Calculated properties

Q: What does HSE06 + spin-orbit coupling give for Se for Si in plane 1 (site 1, with 3 Ti, 2 Ge and 1 Si as neighbours) at a contact of amorphous Ti0.50(Si,Ge)0.50 on Si0.5Ge0.5, sample 2?
A: The bulk-to-site segregation energy is -2.43 eV and the electron Schottky barrier shift ΔφBn is 0.210 eV.

Task: estimate the HSE06 + spin-orbit coupling result for In for Si in plane 3 (site 1, with 4 Si as neighbours) at a contact of amorphous Ti0.33Si0.67 on Si, sample 4.
Answer: bulk-to-site segregation energy -0.192 eV and electron Schottky barrier shift ΔφBn 0.449 eV

Task: estimate the HSE06 + spin-orbit coupling result for S for Ge in the film (site 2, with 2 Ti, 2 Ge and 2 Si as neighbours) at a contact of amorphous Ti0.50(Si,Ge)0.50 on Si0.5Ge0.5, sample 20 (remark: the film changed).
Answer: bulk-to-site segregation energy -2.63 eV and electron Schottky barrier shift ΔφBn 0.0592 eV

Task: estimate the r2SCAN (VASP, relaxed) result for B substituting for Si on the film side of the interface between Si and amorphous Ti0.33Si0.67 (sample 4, site 13, coordinated by 5 Ti and 4 Si).
Answer: bulk-to-site segregation energy -0.478 eV, electron Schottky barrier shift ΔφBn -0.0297 eV and volume expansion caused by the dopant -3.73 Å3

Q: What does PET-MAD (a learned potential, unrelaxed) give for sample 1 of the a-Ti0.50(Si,Ge)0.50/Si0.5Ge0.5 contact stack with Sb-for-Ge substitution in the amorphous layer (site 7, local environment: 5 Ti, 2 Ge)?
A: The bulk-to-site segregation energy is -0.48 eV.

Q: What does r2SCAN (VASP, relaxed, force limit: 0.01) give for P substituting for Si in plane 5 (site 1, 4 Si neighbors) at the a-Ti0.33Si0.67/Si interface, sample 1?
A: The bulk-to-site segregation energy is -0.35 eV, the electron Schottky barrier shift ΔφBn is -0.994 eV and the volume expansion caused by the dopant is -0.646 Å3.